Calculated properties

At the DFT-r2SCAN level, CoPW [Pnma, No. 62] shows a field gradient Vzz (P) of -2.51 ×10²¹ V/m² and a field gradient's asymmetry (P) of 0.93.